DFT results

Gd2C3O9 (space group I2_13) / r2SCAN / volume per atom 14 Å³ per atom
NpU2Cs3S9 (space group P-3m1) / r2SCAN+rVV10 / electron density-of-states effective mass 20 mₑ / effective density of states at the conduction band edge at 300 K 2.3e+21 cm^-3 / E(next same-spin CB) − E(lowest CB) 0.00 eV / exchange splitting between the conduction band minima of the two spin channels 0.02 eV / mh 1.2 mₑ / density of states effective mass of holes 0.72 mₑ
In3ScY2Te6 (space group C2/m) / r2SCAN+rVV10 / E_f -1.1 eV per atom
C3H9ClN2O2 (space group P2_1) / r2SCAN+rVV10 / C11 37.1 GPa / C12 24.8 GPa / C13 11.2 GPa / C22 33.6 GPa / C23 14.8 GPa / C33 26.2 GPa
Co2SbAs (space group Pmmn) / r2SCAN / main component Vzz of the EFG tensor at Co 0.67 ×10²¹ V/m² / asymmetry parameter of the electric field gradient at Co 0.76 / absolute value of the nuclear quadrupole coupling constant of cobalt 6.79 MHz / highest pure quadrupole resonance frequency of cobalt 1.37 MHz / main component Vzz of the EFG tensor at Sb 12.6 ×10²¹ V/m² / asymmetry parameter of the electric field gradient at Sb 0.31
NpTh4S10 (space group I4/m) / r2SCAN / net magnetic moment μ 0.0 Bohr magnetons per atom
K2NaInCl4 (space group P2/m) / r2SCAN+rVV10 / electron density-of-states effective mass 0.76 mₑ / effective density of states at the conduction band edge at 300 K 1.7e+19 cm^-3 / energy distance from the lowest conduction band to the next 1.05 eV / mh 3.7 mₑ / density of states effective mass of holes 4.1 mₑ / NV (300 K) 2.1e+20 cm^-3
C28H20CoN8O12 (space group C2) / r2SCAN+rVV10 shifted to the HSE06 gap / static refractive index n(0) 1.73 / high-frequency relative permittivity 2.98 / real part of the complex refractive index at 589 nm 1.77 / zero-frequency electronic birefringence Δn(0) 0.239 / Δn(589 nm) 0.265 / photon energy hν at the 1 per micron onset of direct absorption 2.67 eV